DFT results

Within r²SCAN with half a core hole, an O atom (neighbours Zn at 1.92 Å (which has 4 O), Zn at 1.97 Å (5 O), Zn at 1.98 Å (5 O), In at 2.13 Å (6 O)) in a-InGaZnO (In:Ga:Zn = 3:1:1) (defect-free, quenched sample 3, rearranged to a lower form, 1 eV broadening, energy scale calibrated to ZnO's measured peak) (remark: not checked against measurements; a learned potential made the glass) is found to have a peak cross-section of the O K-edge absorption (1st of 2 peaks) of 1.32 Mb and a peak cross-section of the O K-edge absorption (2nd of 2 peaks) of 0.92 Mb. the reaction SiClCH3* → SiCH3* + Cl* on Si-terminated Mo3Si(110) was studied in rev-vdW-DF2, where its Si-Cl distance in the transition state (breaking bond) equals 2.85 Å, its magnitude of the transition state's imaginary frequency (rigid slab) equals 148 cm-1, its net Bader charge on the adsorbate in the transition state equals -0.39 e and its zero-point correction to the forward barrier equals -0.02 eV. an isolated pair of neutral O and Cu atoms (lowest electronic state found, the interaction energy over the bare nuclei's repulsion) was studied in scalar-relativistic r²SCAN (remark: not checked against measurements), where its screening function (1.5 Å apart) equals -0.00121. The bound vacancy–oxygen pair in Ag (silver) [#225] (O next to 4 Ag) was studied in r2SCAN meta-GGA (remark: not checked against measurements), where its binding energy of interstitial O to the vacancy (positive if they attract, without zero-point energy) equals 0.41 eV and its binding energy of interstitial O to the vacancy (positive if they attract, with zero-point energy) equals 0.43 eV. Within r²SCAN+rVV10, the band of the umbrella of CH3 bonded to Si (3 modes per cell) at the reacting site after the step SiMe3(NMe2) → SiMe3* + NMe2* on p(2×2) buckled-dimer reconstruction of clean Si(100) (1.2 nm² cell) (remark: not checked against measurements; this method's intensities are noisy on Si and Ge, and weak ones by twofold or more; the product may have lower forms) is found to have an infrared intensity (per cell, field normal to the surface) of 5.7 km/mol. Within ωB97M-V/SMD//B3LYP-D4, the third transition state in the aqueous cleavage of the Zr-O bond of Zr(OH)3-OZr(OH)3 (a cluster model of ZrO2) by two HF (3 further explicit waters, etchant at 1 mol/L, its parts already together, a path on which the metal first binds the new group; at this point: 2 H transfers) is found to have a Zr-O Wiberg bond order (bond to the leaving group) of 0.31, an intrinsic atomic orbital charge on the central Zr of 1.80 e and an intrinsic atomic orbital charge on the leaving O of -0.77 e. Within transition-state theory on ωB97M(2)//PBE0-D3(BJ) with Lindemann falloff, the gas-phase reaction Al(CH2CHCH2)(N(CH3)2)2 → Al(N(CH3)2) + CH3N(CH3)CH2CHCH2 (remark: the same calculation in ωB97M-V missed its lab check on main-group rates; the saddle lies below the separated products) is found to have a log10 of the rate constant in s⁻¹ (300 °C, in 100 Pa of N2) of -4.4. Within r²SCAN+rVV10, a substrate-free HfO2 film with a thickness of 6 cation layers, cut parallel to the (100) plane of the polar Pca21 crystal (polar axis c, with 2 × (O replaced by 2 F) on each face per 25 Å² cell) (remark: not checked against measurements) is found to have a polar displacement in the film's middle as a share of the bulk's (along the bulk's direction) of 101 %, a polar displacement of the cations relative to the anions in the film's middle (in-plane magnitude) of 0.289 Å and a polar displacement of the cations relative to the anions in the film's middle (out-of-plane magnitude) of 0.000 Å.